Computed values

At the r2SCAN+rVV10 level, (0001)-oriented wurtzite Al$_{0.86}$B$_{0.14}$N between short-circuited titanium-terminated TiN(111) electrodes (8 cation planes thick, ordered alloy with zigzag chains of the rarer cation, rock-salt TiN strained to fit the film, single domain, at the interface that the polarization points toward) (remark: not checked against measurements; an interface reacted; the film reconstructed here) shows a number of contacts per unit area between film B and electrode Ti atoms of 1.8 per nm², a min. contact length (film B to electrode Ti) of 2.86 Å and an average contact length d$_{avg}$ from boron in the film to titanium in the electrode of 2.86 Å.